DFT results

- SrHfRu4Si4 [C2/m]: RPBE N(E) within ~0.2 eV of E<sub>F</sub> 0.487 states/eV per atom
- SnZnPF [P4/mmm]: LDA+U N(E) within ~0.2 eV of E<sub>F</sub> 0.366 states/eV per atom
- Sn3Se4Te2 [P-3m1]: rev-vdW-DF2 (remark: doubtful) N(E) within ~0.2 eV of E<sub>F</sub> 0.328 states/eV per atom
- HoB2 [P6/mmm], -1% biaxial strain in the (0001) plane: DFT-r2SCAN (remark: doubtful) N(E) within ~0.2 eV of E<sub>F</sub> 0.319 states/eV per atom, spin polarization around the Fermi energy -6.97 %